We ran r2SCAN+rVV10 on CsPH (P1, No. 1) and found that its effective mass mn* for electrons 2° away from the a axis is 0.44 m_e, its effective mass mn* for electrons 19° away from [01−1] is 0.56 m_e and its effective mass mn* for electrons 18° away from [1−1−1] is 0.74 m_e.
When TaNiPt (Ama2) is calculated with DFT-r2SCAN, the DOS at the Fermi level is 0.38 per eV per atom.
We ran DFT-HSE06 on CuRb3O2 (P21/c, No. 14) and found that its calculated minimum direct band gap is 3.06 eV and its calculated Eg (with SOC) is 3.05 eV.
When Au2PdCa8 (C2/m, No. 12) is calculated with DFT-r2SCAN, the average Bader charge of Ca is 1.15 e, the average Bader charge of Pd is -3.16 e and the average Bader charge of Au is -3.02 e.